First-principles data

LDA predicts that a neutral O interstitial in MgScZr (space group P4/nmm) (24-atom cell) has a density of states within about 0.4 eV of the Fermi level of 0.937 states/eV per atom.